When cobalt-site nickel in CoPdP in No. 129 (1/8 substitution) is calculated with DFT (PBEsol), the substitution energy is 0.42 eV.

When cadmium-site aluminum in CdHg₂SeTe₂ in No. 5 (1/4 substitution) is calculated with HSE06 hybrid DFT (remark: doubtful: it includes the strain energy of another functional's geometry), the substitution energy is 0.86 eV.

We ran r2SCAN+D3(BJ)-ATM on tantalum-site lanthanum in α-Ta₂C (1/18 substitution) and found that its substitution energy is 4.66 eV.

When phosphorus-site germanium (site 2 of 2) in Al₇P₄As₃ in No. 146 (1/12 substitution) is calculated with r2SCAN meta-GGA, the substitution energy is 2.63 eV.

We ran DFT (PBEsol) on gallium-site zinc (site 3 of 4) in Ga₄AlPSb₄ in No. 160 (1/12 substitution) (remark: doubtful: it relaxed to a cell whose proportions differ from the given one's by over 8%) and found that its substitution energy is 0.40 eV.

We ran optPBE-vdW on Al substituting for Zn (site 4 of 6) in MgZn3S2Se2 in P3m1 (1 in 18) (remark: doubtful: it includes the strain energy of another functional's geometry) and found that its substitution energy is 0.53 eV.

We ran DFT (PBEsol) on lanthanum-site yttrium in La₂Ru₃Co in No. 166 (1/8 substitution) and found that its substitution energy is -0.39 eV.

We ran DFT-LDA on copper-site silver (10-fold site) in Ir₂Cu₃Al₅ in No. 12 (1/12 substitution) (remark: doubtful: it includes the strain energy of another functional's geometry) and found that its substitution energy is 0.55 eV.

We ran PET-MAD-S 1.6 (machine-learned potential) on tin-site antimony in SnGeSi₃ in No. 166 (1/6 substitution) and found that its substitution energy is 0.26 eV.

When zinc-site copper (site 1 of 2) in Cd₂Zn₃O₅ in No. 44 (1/9 substitution) is calculated with r2SCAN+D4 (remark: doubtful: it includes the strain energy of another functional's geometry), the substitution energy is 2.55 eV.

When selenium-site iodine (site 1 of 2) in Hf₅S₆Se₄ in No. 12 (1/12 substitution) is calculated with r2SCAN+D3(BJ), the substitution energy is 0.52 eV.

We ran r2SCAN+D3(BJ) on tungsten-site vanadium (next to 2 S and 4 Se) in TaW₃S₅Se₃ in No. 6 (1/6 substitution) and found that its substitution energy is -0.33 eV.

We ran HSE06+D3(BJ) on tantalum-site ruthenium (site 2 of 2) in 4H(b)-TaSe₂ (1/12 substitution) and found that its substitution energy is 0.64 eV.

We ran r2SCAN meta-GGA on gold-site nickel (site 2 of 3) in Sr₂Au₄CuSi₃ in No. 115 (1/12 substitution) and found that its substitution energy is 0.06 eV.

We ran SevenNet-l3i5 (machine-learned potential) on Ru substituting for Si in stannite Cu2HgSiTe4 in I-42m (1 in 5) and found that its substitution energy is 0.98 eV.

When Fe substituting for Ir in ScHfIr2 in P4/mmm (1 in 16) is calculated with DFT (PBEsol), the substitution energy is 1.23 eV.